Calculated properties

[r2SCAN] NbV2Ga2 (space group C2/m, #12), neutral vanadium vacancy, 30-atom host supercell, chemical potentials taken from the elemental phases: formation enthalpy = 2.46 eV